Simulation summary

## Be₃Eu₄Si₃F₂ (#160)
r²SCAN results
remark: the magnetic order is undecided
magnetization M: 2.34 μB/atom

## Hf₂MgSrO₆ (#146)
PBE0 results
magnetization M: 0.00 μB/atom

## S₂F₄O (#1)
r2SCAN+D4 results
magnetization M: 0.00 μB/atom

## Ga₃K₂ (#139)
r2SCAN+rVV10 results
magnetization M: 0.00 μB/atom

## Na3Mn2NiP3 (Cmme)
r²SCAN results
magnetization M: 0.00 μB/atom

## TiSrF₄ (#141)
r²SCAN results
magnetization M: 0.33 μB/atom

## CuTm₅Si₂ (#63)
r²SCAN results
remark: 4f moments left out
magnetization M: 0.00 μB/atom

## CrNaS₂ (#160)
r²SCAN results
remark: the magnetic order is undecided
magnetization M: 0.75 μB/atom

## CsCoFeO4 (R3)
r2SCAN+U results
magnetization M: 0.00 μB/atom

## MoAgCl₆ (#5)
r2SCAN+U+rVV10 results
magnetization M: 0.12 μB/atom

## BiHgScS4 (C2/m)
r²SCAN results
magnetization M: 0.00 μB/atom

## NiCdFr₂F₆ (#194)
r2SCAN+U results
remark: the magnetic order is undecided
magnetization M: 0.00 μB/atom

## TiCu₂Na₂Se₄ (#8)
PBE results
magnetization M: 0.00 μB/atom

## NiTi3N4 (P21/m)
r²SCAN results
remark: the magnetic order is undecided
magnetization M: 0.00 μB/atom

## TcZnCu₂O₆ (#2)
r2SCAN+rVV10 results
remark: the magnetic order is undecided
magnetization M: 0.00 μB/atom

## low-temperature orthorhombic NaCN (#59)
HSE06 results
magnetization M: 0.00 μB/atom

## BiSnAuNi (#156)
r²SCAN results
magnetization M: 0.00 μB/atom

## AuCsF₄ (#71)
r2SCAN+rVV10 results
magnetization M: 0.00 μB/atom

## LuHTe (Pnma)
r2SCAN+rVV10 results
magnetization M: 0.00 μB/atom

## FeCaO₂Cl (#12)
PBE results
magnetization M: 0.00 μB/atom

## ReCl₄ (#18)
r2SCAN+rVV10 results
magnetization M: 0.00 μB/atom

## Os₄LaNaP₄ (#123)
r2SCAN+rVV10 results
magnetization M: 0.00 μB/atom

## Fe₂LiCl₆ (#43)
r2SCAN+rVV10 results
magnetization M: 0.00 μB/atom

## AgPaB₂O₆ (#148)
r2SCANh results
magnetization M: 0.00 μB/atom

## Ni₄Co₉Fe₂Gd₃ (#191)
r²SCAN results
magnetization M: 0.01 μB/atom

## Ga₂InRu (#136)
r²SCAN results
magnetization M: 0.00 μB/atom

## BiCaNaO₃ (#144)
r2SCAN+rVV10 results
magnetization M: 0.00 μB/atom

## elpasolite GdNaRb₂F₆
PBE results
magnetization M: 0.70 μB/atom

## NaBC2 (C2)
r²SCAN results
magnetization M: 0.00 μB/atom

## TlSbSe₂ (#2)
r2SCAN+rVV10 results
magnetization M: 0.00 μB/atom

## Sn₂Eu₆CF (#225)
r²SCAN results
magnetization M: 4.11 μB/atom

## SbAsO₄ (#11)
PBE results
magnetization M: 0.00 μB/atom